compound & case & theory & remark & isotropic hyperfine constant A_iso of ¹¹⁵In [MHz] & ¹¹⁵In hyperfine coupling tensor principal component (smallest in magnitude) [MHz] & principal ¹¹⁵In hyperfine coupling constant of intermediate magnitude [MHz] & strongest principal hyperfine coupling to the indium-115 nucleus [MHz] \\
\hline
a-InGaZnO4 cooled at a rate of 3 × 10¹² K/s & In atom (neighbours O at 2.11, 2.16, 2.17 and 2.25 Å; nearest metal Zn at 2.90 Å; 4.98 Å from the defect) with the most spin in its sphere at an O vacancy holding one H (charge 0; as H on metal; the missing O was bonded to 1 In, 1 Ga and 1 Zn; nearest metals Zn at 1.7 Å, In at 2.0 Å, Ga at 2.4 Å, Ga at 3.4 Å and Ga at 3.6 Å) & LAK on r²SCAN geometries & not checked against measurements; a learned potential made the glass; the isotropic part lacks core polarization; this form is never the stable one in HSE06 & 2248 & 2177 & 2183 & 2386 \\